DFT results

Crystal  Space group  Method  Remark  E_form [eV/atom]
BaRu2Cd  R-3m  r2SCAN meta-GGA  -  0.27
La2Ge2Se  R-3m  HSE06 hybrid DFT  -  -1.36
Li6PO5Br  F-43m  BLYP  doubtful: it includes the strain energy of another functional's geometry  -2.29
ScHfSnN  P-3m1  rev-vdW-DF2  -  -1.29
Na3La3S3Te2Se  Cm  r2SCAN meta-GGA  -  -1.95
Rh5Al3  Cmmm  PET-OMat-S (machine-learned potential)  -  -0.74
Ba2ZrPbO6  Fm-3m  SevenNet-l3i5 (machine-learned potential)  -  -2.47
TaNiGe  P-62m  optPBE-vdW  -  -0.31
BaLaNaS3  Cmcm  HSE06 hybrid DFT  -  -2.01
K2ZnO2  I4/mmm  GGA-PBEsol  -  -1.34
TiOsTl2  F-43m  GGA-PBEsol  -  0.64
Sc2AlN3  C2/m  GGA-PBEsol  -  -1.75
BaTiRuAs2  I-4m2  r2SCAN meta-GGA  -  -1.00
Sr2Lu2Cu2Se3S3  Cm  HSE06 hybrid DFT  -  -1.80
CsRb2Br3F6  C2/m  PBEsol+D3  -  -2.09
Ca2Ag  I4/mmm  BEEF-vdW  -  -0.22